Simulation summary

Formula	Case	Method	Minimum Cl(molecule)–W(surface) distance [Å]	Vertical distance of the precursor's Mo above the undisturbed layer's highest heavy atom [Å]	Bader net charge of the adsorbate [e]
bare W(110) slab	MoCl5 adsorbed on a full inhibitor layer of benzaldehyde (bound by benzaldehyde → C7H5O* + ½ H2; 2.0 per nm²), 1.48 nm² cell	r2SCAN+rVV10	2.51	2.6	-0.75